At the LC-ωPBE-D3(BJ)/SMD//B3LYP-D4 with no outer waters and a literature proton hydration energy level, the complexation of [SnCl(OH)3(H2O)2] by Cl⁻ in water that consumes H⁺ and yields [SnCl2(OH)2(H2O)2] plus H2O (remark: not checked against measurements, and ωB97M-V/SMD's mean absolute error on binding constants is 8.1 log units) shows a log K at 25 °C of 10.4.
At the r²SCAN-D4/SMD//B3LYP-D4 with no outer waters and a literature proton hydration energy level, the H⁺-consuming complexation of aqueous [TaO(OH)3(H2O)2] by C2F3O2⁻ yielding [Ta(C2F3O2)(OH)4(H2O)] and H2O (ligand, in any protonation state: trifluoroacetate) (remark: not checked against measurements, and ωB97M-V/SMD's mean absolute error on binding constants is 8.1 log units) shows a log K at 25 °C of 6.6.
According to PBE0-D3(BJ)/SMD//B3LYP-D4 with no outer waters, [TiO(H2O)5]²⁺ + C6H6O2 ⇌ [Ti(C6H5O2)(OH)(H2O)4]²⁺ + H2O in water (ligand, in any protonation state: catecholate) (remark: not checked against measurements, and ωB97M-V/SMD's mean absolute error on binding constants is 8.1 log units) has a log K at 25 °C of -0.9.
According to DLPNO-CCSD(T)/CBS//B3LYP-D4 plus ωB97M-V/SMD solvation with no outer waters, [TiO(H2O)5]²⁺ + C2H4O2 ⇌ [TiO(C2H4O2)(H2O)4]²⁺ + H2O in water (ligand, in any protonation state: acetate) (remark: not checked against measurements, and ωB97M-V/SMD's mean absolute error on binding constants is 8.1 log units) has a log K at 25 °C of -3.5.